SiH(OH)2-SiH3 + OH⁻ + N(CH3)4⁺ (aqueous Si–Si cleavage, Si cluster model), 3 further explicit waters, etchant at 1 mol/L, its parts already together, associative path / r2SCAN-D4/SMD//B3LYP-D4 (remark: this method missed its lab check; no saddle was found, so a constrained structure stands in for it) / Gibbs energy of the first transition state relative to the separated reactants (Si-O forms, 25 °C) 20.8 kJ/mol
the aqueous oxidation of the Si-Si bond of SiHF2-SiH3 (a cluster model of silicon) by H2O2 with HF, 3 further explicit waters, etchant at 1 mol/L, its parts already together, multistep oxidation / DLPNO-CCSD(T)/CBS//B3LYP-D4 plus ωB97M-V/SMD solvation (remark: this method missed its lab check; in ωB97M-V/SMD it lies below a neighboring minimum, so is no barrier from that side) / Gibbs energy of the first transition state relative to the separated reactants (Si-O forms and H transfer, 25 °C) 46.4 kJ/mol
the aqueous cleavage of the Ga-N bond of [Ga(OH)3-NH2]⁻ (a cluster model of GaN in an alkali) by F⁻, 3 further explicit waters, etchant at 1 mol/L, a path on which the metal first binds the new group / ωB97M-V/SMD//B3LYP-D4 (remark: this method missed its lab check; continuum solvation is poor at so high a charge; includes the metal's uptake of water; the metal may hold too few waters) / Gibbs energy of the first transition state relative to the separated reactants (Ga-F forms, 25 °C) 39.8 kJ/mol
aqueous etch step in which H2O cleaves the Ge-Ge bond of GeH(GeH3)(OH)-GeH3 (cluster model of Ge) with assistance from NH3, 3 further explicit waters, etchant at 1 mol/L, associative path / ωB97M-V/SMD//B3LYP-D4 (remark: this method missed its lab check; in ωB97M-V/SMD it lies below a neighboring minimum, so is no barrier from that side) / Gibbs energy of the first transition state relative to the separated reactants (Ge-O forms and H transfer, 25 °C) 53.6 kJ/mol
cleavage of the Si–Ge bond by HF in water for the SiF3-Ge(GeH3)3 cluster model of SiGe, 3 further explicit waters, etchant at 1 mol/L, associative path / ωB97M-V/SMD//B3LYP-D4 (remark: this method missed its lab check; in ωB97M-V/SMD it lies below a neighboring minimum, so is no barrier from that side) / Gibbs energy of the first transition state relative to the separated reactants (Si-F forms and H transfer, 25 °C) 30.8 kJ/mol
Si–Si bond rupture in aqueous medium with HF2⁻ as the etching species (silicon represented by the cluster Si(SiH3)(OH)2–SiH3), 1 further explicit water, etchant at 1 mol/L, associative path / LC-ωPBE-D3(BJ)/SMD//B3LYP-D4 (remark: this method missed its lab check; the vibrations don't confirm a saddle; with so few waters the separated reactants lie too high, so the etchant seems too reactive) / Gibbs energy of the first transition state relative to the separated reactants (Si-F forms, 25 °C) 48.2 kJ/mol
aqueous H2O2/F⁻ oxidation of the Si-H bond, with Si(SiH3)2F-H as a cluster model of silicon, 3 further explicit waters, etchant at 1 mol/L, its parts already together, multistep oxidation / ωB97M-V/C-PCM//B3LYP-D4 (remark: this method missed its lab check; no saddle was found, so a constrained structure stands in for it) / Gibbs energy of the first transition state relative to the separated reactants (Si-O forms and H transfer, 25 °C) 29.7 kJ/mol
the aqueous cleavage of the W-O bond of WO2(OH)-OWO2OH (a cluster model of WO3) by H2PO4⁻, 3 further explicit waters, etchant at 1 mol/L, a path on which the metal first binds the new group / PBE0-D3(BJ)/SMD//B3LYP-D4 (remark: this method missed its lab check; includes the metal's uptake of water; the metal may hold too few waters; forms with a further bridge, which can be much lower, were left out) / Gibbs energy of the first transition state relative to the separated reactants (W-O forms, 25 °C) -43.8 kJ/mol / Gibbs energy of the first intermediate relative to the separated reactants (with the bond whole and a new group other than water on the metal, 25 °C) -71.8 kJ/mol / Gibbs energy of the second transition state relative to the separated reactants (W-O forms, 25 °C) -42.7 kJ/mol / Gibbs energy of the second intermediate relative to the separated reactants (with the bond whole and a new group other than water on the metal, 25 °C) -57.7 kJ/mol / Gibbs energy of the third transition state relative to the separated reactants (W-O breaks, 25 °C) -19.5 kJ/mol
aqueous cleavage of the B-O bond of BF2-OSi(OH)3 (a cluster model of borosilicate glass) by HO2⁻ (keeping its O-O bond), 3 further explicit waters, etchant at 1 mol/L, associative path / PBE0-D3(BJ)/SMD//B3LYP-D4 (remark: this method missed its lab check; no saddle was found, so a constrained structure stands in for it) / Gibbs energy of the first transition state relative to the separated reactants (B-O forms and 2 H transfers, 25 °C) -15.6 kJ/mol / Gibbs energy of the third transition state relative to the separated reactants (B-O breaks, 25 °C) -4.4 kJ/mol
the aqueous oxidation of the Ge-Si bond of Ge(SiH3)(OH)2-SiH3 (a cluster model of SiGe) by HO2⁻, 2 further explicit waters, etchant at 1 mol/L, multistep oxidation / ωB97M-V/SMD//B3LYP-D4 (remark: this method missed its lab check) / Gibbs energy of the first transition state relative to the separated reactants (Si-O forms, 25 °C) 25.5 kJ/mol / Gibbs energy of the first intermediate relative to the separated reactants (with the bond whole, 25 °C) -0.6 kJ/mol / Gibbs energy of the second transition state relative to the separated reactants (Ge-Si breaks, 25 °C) 20.9 kJ/mol / Gibbs energy of the second intermediate relative to the separated reactants (with the bond broken and nothing in its place, 25 °C) -16.8 kJ/mol / Gibbs energy of the third transition state relative to the separated reactants (Ge-O forms and O-O breaks, 25 °C) 27.5 kJ/mol
Si(SiH3)3-Br + HF2⁻ (Si-Br cleavage in water, cluster model of halogen-etched Si), no further explicit waters, etchant at 1 mol/L, associative path / LC-ωPBE-D3(BJ)/SMD//B3LYP-D4 (remark: this method missed its lab check; no saddle was found, so a constrained structure stands in for it; with so few waters the separated reactants lie too high, so the etchant seems too reactive) / Gibbs energy of the first transition state relative to the separated reactants (Si-F forms and H transfer, 25 °C) 29.7 kJ/mol / Gibbs energy of the second transition state relative to the separated reactants (Si-Br breaks, 25 °C) -14.8 kJ/mol
OH⁻-induced Ge–O bond breaking in the oxidized-SiGe model compound Ge(OH)2F-OSiH3 in water, 3 further explicit waters, etchant at 1 mol/L, associative path / PBE0-D3(BJ)/SMD//B3LYP-D4 (remark: this method missed its lab check; no saddle was found, so a constrained structure stands in for it; in ωB97M-V/SMD it lies below a neighboring minimum, so is no barrier from that side) / Gibbs energy of the first transition state relative to the separated reactants (Ge-O forms, 25 °C) -3.0 kJ/mol